| compound | symmetry | case | method | remark | surface energy [J m⁻²] |
|---|---|---|---|---|---|
| PdIn2 | Fm-3m | (111) face, d_slab = 18.3 Å | r2SCAN | - | 0.8 |
| Ti2NbPd8 | C2/m | (100) face, d_slab = 13.2 Å | HSE06 | doubtful: it includes the strain energy of another functional's geometry | 2.1 |